Simulation summary

Within optB86b-vdW, SbTeSe4 (space group P2/m) is found to have a cell volume per atom of 26.8 Å³ per atom.
Within r2SCAN, Y3Si4 (001) (space group Immm) is found to have an E_vac − EF of 2.56 eV.
Within HSE06, platinum disulfide (space group P-3m1) is found to have a cell volume per atom of 23.5 Å³ per atom.
Within r2SCAN, Cu3Co (0001) (space group R-3m) is found to have an adsorption energy of H2O calculated with the r²SCAN functional of -0.36 eV, an adsorption energy of NH3 calculated with the r²SCAN functional of -0.67 eV and a H2O adsorption energy minus NH3 adsorption energy with the r2SCAN meta-GGA functional of 0.316 eV.